Q: What does r²SCAN with semicore states give for a Ga atom (bonded to 5 O at 1.89 to 1.99 Å) in amorphous InGaZnO4 (no defects, quench #7) (remark: such values missed their lab check; a learned potential made the glass)?
A: The nuclear quadrupole coupling constant C_Q of ⁷¹Ga is -16.1 MHz.